OH-terminated α-cristobalite SiO₂(101) with 4.9 OH nm⁻² as single silanols, reaction O-SiH2(NEt2)* + N2H4 → O-SiH2(NHNH2)* + HNEt2 (co-reactant's ligand exchange; following O-H* + SiH2(NEt2)2 → O-SiH2(NEt2)* + HNEt2; the grafted Si is bonded to one O of the surface), computational cell spanning 1.63 nm^2
functional: rev-vdW-DF2//r²SCAN+rVV10
remark: not checked against measurements
adsorption energy before reaction (negative if bound): -0.86 eV
reaction energy (from the separated reactants to the separated products): 0.12 eV
reaction energy (from the separated reactants to the separated products, at the best site found): -0.15 eV